DFT results

We ran r2SCAN on trigonal Sc2In4O9 in P-3c1 (at a temperature of 300 K) and found that its single-grain lattice thermal conductivity κl (a axis, 100 nm grain) is 5.2 W/(m·K), its κL along b in a single 100 nm grain is 5.2 W/(m·K) and its lattice contribution to the thermal conductivity along c within one grain of size 100 nm is 4.9 W/(m·K).
We ran r2SCAN on orthorhombic ScVO4 in Cmcm (at a temperature of 300 K) and found that its single-grain lattice thermal conductivity κl (a axis, 100 nm grain) is 8.7 W/(m·K), its κL along b in a single 100 nm grain is 4.6 W/(m·K) and its lattice contribution to the thermal conductivity along c within one grain of size 100 nm is 7.6 W/(m·K).
We ran r2SCAN+rVV10 on trigonal HgGeTe in P3m1 (at a temperature of 300 K) (remark: metallic, and in good metals electrons carry most of the heat; the lattice part leaves out scattering by electrons, so may be too high) and found that its single-grain lattice thermal conductivity κl (a axis, 100 nm grain) is 1.0 W/(m·K), its κL along b in a single 100 nm grain is 1.0 W/(m·K) and its lattice contribution to the thermal conductivity along c within one grain of size 100 nm is 0.73 W/(m·K).
We ran r2SCAN on rhombohedral Na3AuS2 in R-3c (at a temperature of 300 K) and found that its single-grain lattice thermal conductivity κl (a axis, 100 nm grain) is 1.2 W/(m·K), its κL along b in a single 100 nm grain is 1.2 W/(m·K) and its lattice contribution to the thermal conductivity along c within one grain of size 100 nm is 2.1 W/(m·K).
When hexagonal LaCuO2 in P6_3/mmc (at a temperature of 600 K) is calculated with r2SCAN, the single-grain lattice thermal conductivity κl (a axis, 100 nm grain) is 3.4 W/(m·K), the κL along b in a single 100 nm grain is 3.4 W/(m·K) and the lattice contribution to the thermal conductivity along c within one grain of size 100 nm is 3.9 W/(m·K).
When BaLa2PtO5 in P4/mbm (at 600 K) is calculated with r2SCAN, the single-grain lattice thermal conductivity κl (a axis, 100 nm grain) is 1.4 W/(m·K), the κL along b in a single 100 nm grain is 1.4 W/(m·K) and the lattice contribution to the thermal conductivity along c within one grain of size 100 nm is 1.6 W/(m·K).
We ran r2SCAN on Ba3Zr2TiO9 in P-3m1 (at 300 K) and found that its single-grain lattice thermal conductivity κl (a axis, 100 nm grain) is 4.4 W/(m·K), its κL along b in a single 100 nm grain is 4.4 W/(m·K) and its lattice contribution to the thermal conductivity along c within one grain of size 100 nm is 4.3 W/(m·K).
When Ba3Bi(BO3)3 in R-3 (at 300 K) is calculated with r2SCAN, the single-grain lattice thermal conductivity κl (a axis, 100 nm grain) is 0.80 W/(m·K), the κL along b in a single 100 nm grain is 0.80 W/(m·K) and the lattice contribution to the thermal conductivity along c within one grain of size 100 nm is 1.1 W/(m·K).